Formula	Space group	Functional	Remark	Result
MnSc2VO6	P1	r2SCAN+U and HSE06	signs depend on the cell's orientation	piezoelectric modulus d21 -1.4 pC/N; piezoelectric modulus d22 1.5 pC/N; piezoelectric modulus d23 -0.5 pC/N; piezoelectric modulus d24 3.5 pC/N; piezoelectric modulus d25 -2.2 pC/N; piezoelectric modulus d26 2.6 pC/N
Rb2SnSi3O9	P63/m	r2SCAN	-	static εr 7
BiSiTe3	P-31m	r2SCAN	-	one-dimensional root-mean-square displacement of silicon at 0 K 5.2 pm; one-dimensional root-mean-square displacement of silicon at room temperature 11.9 pm; one-dimensional root-mean-square displacement of tellurium at 0 K 4.3 pm; one-dimensional root-mean-square displacement of tellurium at room temperature 12.7 pm; one-dimensional root-mean-square displacement of bismuth at 0 K 3.9 pm; one-dimensional root-mean-square displacement of bismuth at room temperature 13.4 pm
Ga2ZnSiAs4	I-42m	r2SCAN	-	stiffness coefficient c11 120 GPa; stiffness coefficient c12 51.0 GPa; stiffness coefficient c13 53.3 GPa; stiffness coefficient c33 118 GPa; stiffness coefficient c44 62.1 GPa; stiffness coefficient c66 60.4 GPa